Computed values

Au9 Cs1 Ga16 (space group P4/mmm, #123) was studied in r2SCAN+rVV10, where its bulk modulus B0 equals 46 GPa.

Ag1 Cu1 Ge1 Mg1 Te4 (space group I4̄, #82) was studied in r2SCAN+rVV10, where its bulk modulus B0 equals 48 GPa.

Within r2SCAN meta-GGA, As1 In4 Te3 (space group Pm3̄m, #221) is found to have a bulk modulus B0 of 51 GPa.

Within r2SCAN+D4, Hf1 S1 Se1 (space group P3m1, #156) is found to have a bulk modulus B0 of 32 GPa.

Within r2SCAN+U, Mn2 Na1 O12 Pb2 V3 (space group I4₁/acd, #142) is found to have a bulk modulus B0 of 96 GPa.

Within r2SCAN meta-GGA, Al5 As1 Ca4 O14 (space group Cm, #8) is found to have a bulk modulus B0 of 99 GPa.

Within r2SCAN+rVV10, Al2 Dy4 Li1 O12 Ta1 (space group P1̄, #2) is found to have a bulk modulus B0 of 175 GPa.

In4 S1 Te2 (space group Pnnm, #58) was studied in r2SCAN+rVV10, where its bulk modulus B0 equals 28 GPa.

Cr2 O6 Ra1 V1 (space group Cmc2₁, #36) was studied in r2SCAN+U, where its bulk modulus B0 equals 105 GPa.

Be1 Si1 Ta1 (space group P6₃/mmc, #194) was studied in r2SCAN meta-GGA, where its bulk modulus B0 equals 192 GPa.

Within r2SCAN+rVV10, Mg2SeS (space group P4/mmm) is found to have a bulk modulus B0 of 74 GPa.

Ge2 K2 Nb1 O10 Ta1 (space group Pc, #7) was studied in r2SCAN meta-GGA, where its bulk modulus B0 equals 67 GPa.

Ba1 In4 Te7 (space group P4/mbm, #127) was studied in r2SCAN+rVV10, where its bulk modulus B0 equals 31 GPa.

Zr5C4O (space group R-3m) was studied in r2SCAN meta-GGA, where its bulk modulus B0 equals 219 GPa.

Within DFT (PBEsol), Al1 N8 Na1 Zr6 (space group P3m1, #156) is found to have a bulk modulus B0 of 185 GPa.

La2MnTiO6 (space group P21/c) was studied in r2SCAN+U, where its bulk modulus B0 equals 159 GPa.